DFT results

diffusion of the N self-interstitial along the Σ11 (113)[1-10] symmetric tilt grain boundary in rock-salt TiN was studied in r²SCAN (remark: not checked against measurements), where its ΔE_seg (reference: same defect in bulk TiN, negative = segregation favored) equals -5.31 eV.